rev-vdW-DF2 gives CH2NH2 on Mo(110) a d(C_ads–Mo_surf), shortest of 2.28 angstrom, a d(N_ads–Mo_surf), shortest of 2.23 angstrom, a longest C-H bond length in the adsorbate of 1.13 angstrom, a C-N bond length of the adsorbed species of 1.49 angstrom and a N-H bond length of the adsorbed species of 1.02 angstrom.